{"compound": "gas-phase reaction CH3CH(CH3)NCH2 → CH3CHCH3 + CH2N", "method": "r2SCAN+rVV10//PBE0-D3(BJ)", "remark": "not checked against measurements", "reaction enthalpy at 298 K [kJ/mol]": 272.6}
{"compound": "gas-phase reaction Zn(C2H5)(acac) → Zn(C2H5)(CH3) + CH3C(O)CHCO", "system": "acac: acetylacetonate", "method": "r2SCAN+rVV10//PBE0-D3(BJ)", "remark": "not checked against measurements", "reaction enthalpy at 298 K [kJ/mol]": 228.6}
{"compound": "gas-phase reaction cyclo[CH(CH2CH3)CH2CH2CH2CH2CH2] → cyclo[C(CH2CH3)CH2CH2CH2CH2CH] + H2", "method": "CCSD(T)//PBE0-D3(BJ)", "remark": "not checked against measurements", "reaction enthalpy at 298 K [kJ/mol]": 114.0}
{"compound": "oxidative addition Rh(CH2CHCH2)(CO)(g) + Si2H6(g) → Rh(CH2CHCH2)(SiH3)2(CO)(g)", "method": "PBE0-D3(BJ)//ωB97X-D3(BJ)", "remark": "the same calculation in ωB97M-V missed its lab check on transition metals' reaction enthalpies; the bond is only partly broken in the product", "reaction enthalpy at 298 K [kJ/mol]": -176.6}
{"compound": "the gas-phase reaction SiI3OC(CH3)(CHC(CH3)(O)) → CH3CCC(CH3)O + SiI3OH", "method": "CCSD(T)//PBE0-D3(BJ)", "remark": "not checked against measurements", "reaction enthalpy at 298 K [kJ/mol]": 135.3}
{"compound": "gas-phase reaction BCl3 + NH3 → BCl2(NH2) + HCl", "method": "CCSD(T)//PBE0-D3(BJ)", "remark": "not checked against measurements", "reaction enthalpy at 298 K [kJ/mol]": -52.9}
{"compound": "the gas-phase reaction SbH2(iBu) → SbH3 + Me2C=CH2", "method": "CCSD(T)//PBE0-D3(BJ)", "remark": "not checked against measurements", "reaction enthalpy at 298 K [kJ/mol]": 82.5}
{"compound": "oxidative addition W(CO)5(g) + N2H4(g) → W(NH2)2(CO)5(g)", "method": "ωB97M-V//ωB97X-D3(BJ)", "remark": "this method missed its lab check on transition metals' reaction enthalpies; a species has a lower, rearranged form", "reaction enthalpy at 298 K [kJ/mol]": -122.9, "Gibbs energy of reaction at 100 °C and 1 bar [kJ/mol]": -63.8, "Gibbs energy of reaction at 200 °C and 1 bar [kJ/mol]": -48.4, "Gibbs energy of reaction at 300 °C and 1 bar [kJ/mol]": -33.5, "Gibbs energy of reaction at 400 °C and 1 bar [kJ/mol]": -19.0}
{"compound": "gas-phase reaction CH3N(CH3)CHCHN(CH3)CH3 → 2 CH3N(CH)CH3", "method": "optB88-vdW//PBE0-D3(BJ)", "remark": "not checked against measurements", "reaction enthalpy at 298 K [kJ/mol]": 359.7}
{"compound": "gas-phase reaction cod → cyclo[CH2CHCHCH2CHCHCHCH] + H2", "system": "cod: 1,5-cyclooctadiene", "method": "RPBE//PBE0-D3(BJ)", "remark": "not checked against measurements", "reaction enthalpy at 298 K [kJ/mol]": 85.8}
{"compound": "gas-phase reaction SnMe3(O2CH) → SnHMe3 + CO2", "method": "ωB97M-V//PBE0-D3(BJ)", "remark": "not checked against measurements", "reaction enthalpy at 298 K [kJ/mol]": 52.9, "Gibbs energy of reaction at 298 K and 1 bar [kJ/mol]": 13, "Gibbs energy of reaction at 500 K and 1 bar [kJ/mol]": -16, "Gibbs energy of reaction at 700 K and 1 bar [kJ/mol]": -45}
{"compound": "gas-phase reaction Mo(MeCp)(CO)(NO) + cyclo[NHSiH2NHSiH2] → MoH(cyclo[NSiH2NHSiH2])(MeCp)(CO)(NO)", "system": "second reactant: a molecular model of a silazane ring of two Si; surface modeled: silicon nitride", "method": "r2SCAN-D4//ωB97X-D3(BJ)", "remark": "not checked against measurements; a structure keeps a stray imaginary mode", "reaction enthalpy at 298 K [kJ/mol]": -92.9}
{"compound": "SiH2Cl2 + AlI3 → SiH2ClI + AlClI2 (gas-phase ligand exchange)", "method": "ωB97M-V//ωB97X-D3(BJ)", "remark": "not checked against measurements", "reaction enthalpy at 298 K [kJ/mol]": 6.8, "Gibbs energy of reaction at 100 °C and 1 bar [kJ/mol]": -0.3, "Gibbs energy of reaction at 200 °C and 1 bar [kJ/mol]": -2.4, "Gibbs energy of reaction at 300 °C and 1 bar [kJ/mol]": -4.7, "Gibbs energy of reaction at 400 °C and 1 bar [kJ/mol]": -6.9}
{"compound": "the gas-phase reaction AlCpI2 → AlI2 + Cp", "method": "r2SCAN-D4//PBE0-D3(BJ)", "remark": "not checked against measurements", "reaction enthalpy at 298 K [kJ/mol]": 299.7}
{"compound": "the gas-phase reaction cyclo[C(CH2CH3)(SiCl3)CHCHCHCH] → EtCp + SiCl3", "method": "optB88-vdW//PBE0-D3(BJ)", "remark": "not checked against measurements", "reaction enthalpy at 298 K [kJ/mol]": 269.6}
{"compound": "WCl5 + SiH(CH3)3 → WHCl4 + SiCl(CH3)3 (gas-phase ligand exchange)", "method": "ωB97M-V//ωB97X-D3(BJ)", "remark": "not checked against measurements; strong spin-orbit coupling is left out", "reaction enthalpy at 298 K [kJ/mol]": -37.0, "Gibbs energy of reaction at 100 °C and 1 bar [kJ/mol]": -44.5, "Gibbs energy of reaction at 200 °C and 1 bar [kJ/mol]": -46.6, "Gibbs energy of reaction at 300 °C and 1 bar [kJ/mol]": -48.7, "Gibbs energy of reaction at 400 °C and 1 bar [kJ/mol]": -50.8}